When the band of the antisymmetric N-H stretch of weakly hydrogen-bonded NH2 bonded to Hf and Si (one mode per cell) at the reacting site before the step N-H* + N-HfCl3* → (N)2HfCl2* + HCl (earlier: HfCl4 binds at N-H and loses Cl as HCl) on β-Si₃N₄(0001) with 6.0 NH₂/nm² and 6.0 NH/nm² (1.5 nm² cell) is calculated with PBEsol, the avg. bond length (stretching bonds) is 1.025 Å.
When the band of the O-H stretch of OH bonded to Si (one mode per cell) at the reacting site before the step Sn-O-H* + HfCl4 → Sn-O-HfCl3* + HCl (earlier: SnCl4 binds at O-H and loses Cl as HCl, then H2O replaces the grafted group's Cl with OH, releasing HCl (three times)) on alpha-cristobalite SiO₂ (101) surface carrying 4.9 × 10¹⁴ single silanols/cm² (1.6 nm² cell) is calculated with rev-vdW-DF2, the avg. bond length (stretching bonds) is 0.974 Å.
When the band of the Hf-Cl stretch of Cl bonded to Hf (mixed with the antisymmetric Zn-O stretch of O bonded to Hf and three Zn; one mode per cell) at the reacting site after the step HfCl4 → HfCl3* + Cl* on pristine wurtzite ZnO(101̄0) surface (1.3 nm² cell) is calculated with rev-vdW-DF2 (remark: the product may have lower forms), the avg. bond length (stretching bonds) is 2.330 Å.
We ran rev-vdW-DF2 on the band of the antisymmetric C-H stretch of CH3 bonded to Si (the higher in wavenumber of 2 such; 2 modes per cell) at the reacting site after the step SiMe3(NMe2) → SiMe3* + NMe2* on clean Al(111) surface (1.1 nm² cell) (remark: the product may have lower forms) and found that its avg. bond length (stretching bonds) is 1.101 Å.
When the band of the antisymmetric Mo-C stretch of CH2 bonded to three Mo (one mode per cell) at the reacting site after the step Me* → CH2* + H* (earlier: Me is adsorbed alone) on clean Mo(110) surface (1.1 nm² cell) is calculated with r2SCAN+rVV10 (remark: the product may have lower forms), the avg. bond length (stretching bonds) is 2.184 Å and the Cartesian force constant of the bonded pair projected onto the bond axis is 5.9 eV/Å².
When the band of the antisymmetric Hf-F stretch of F bonded to two Hf (one mode per cell) on HfO₂ (amorphous, F coverage 6.7 nm⁻²) (1.2 nm² cell) is calculated with PBEsol (remark: one small patch, and a learned potential made the glass), the avg. bond length (stretching bonds) is 2.121 Å.
We ran PBEsol on the band of the S-H stretch of weakly hydrogen-bonded SH bonded to Ge (2 modes per cell) at the reacting site before the step S-H* + MoO2Cl2 → S-MoO2Cl* + HCl on 2×1-reconstructed (100) face of germanium with each row consisting of identically oriented SH–Ge–Ge–H dimers (1.3 nm² cell) and found that its avg. bond length (stretching bonds) is 1.365 Å.
When the band of the Hf-N stretch of NH2 bonded to Hf (mixed with the antisymmetric Al-N stretch of NH bonded to three Al; one mode per cell) at the reacting site before the step N-H* + N-Hf(NH2)3* → (N)2Hf(NH2)2* + NH3 (earlier: HfCl4 binds at N-H and loses Cl as HCl, then NH3 replaces the grafted group's Cl with NH2, releasing HCl (three times)) on AlN(101̄0) fully covered with Al–NH₂ and N–H groups (one adsorbate per top-layer Al or N) (0.9 nm² cell) is calculated with r2SCAN+rVV10, the avg. bond length (stretching bonds) is 2.088 Å and the Cartesian force constant of the bonded pair projected onto the bond axis is 14.2 eV/Å².
We ran r2SCAN+rVV10 on the band of the Ge-H stretch of GeH bonded to three Si (2 modes per cell) at the reacting site before the step H* + H* → H2(g) (at two top atoms that face each other across a trough (Ge-H and Ge-H)) on Si(110):H (1.3 nm² cell) and found that its avg. bond length (stretching bonds) is 1.541 Å and its Cartesian force constant of the bonded pair projected onto the bond axis is 14.8 eV/Å².
We ran r2SCAN+rVV10 on the band of the symmetric In-C stretch of CH3 bonded to In (one mode per cell) at the reacting site after the step InMe3 → InMe2* + Me* on Ru(0001) surface with a (2×2) overlayer of O in hcp hollows at 0.25 ML coverage (1.0 nm² cell) (remark: the product may have lower forms) and found that its avg. bond length (stretching bonds) is 2.130 Å and its Cartesian force constant of the bonded pair projected onto the bond axis is 10.6 eV/Å².
When the band of the Al-O stretch of OH bonded to two Al (mixed with the Al-O stretch of OH bonded to two Al and Ti; the lower in wavenumber of 2 such; one mode per cell) at the reacting site after the step O-SiMe3* + TiCl4 → O-TiCl3* + SiMe3Cl (earlier: SiMe3(NMe2) binds at O-H and loses NMe2 as HNMe2) on hydroxylated α-Al2O3(0001), with 15.3 bridging OH per nm² (1.4 nm² cell) is calculated with PBEsol (remark: the product may have lower forms), the avg. bond length (stretching bonds) is 1.855 Å.
When the band of the symmetric Mo-O stretch of O bonded to Ga and Mo (mixed with the Ga-O stretch of O bonded to Ga and Mo; one mode per cell) at the reacting site after the step O-H* + O-MoO2Cl* → (O)2MoO2* + HCl (earlier: MoO2Cl2 binds at O-H and loses Cl as HCl) on a-InGaZnO₄ terminated by OH at an areal density of 6.9 nm⁻² (1.2 nm² cell) is calculated with PBEsol (remark: one small patch, and a learned potential made the glass; the product may have lower forms), the avg. bond length (stretching bonds) is 1.843 Å.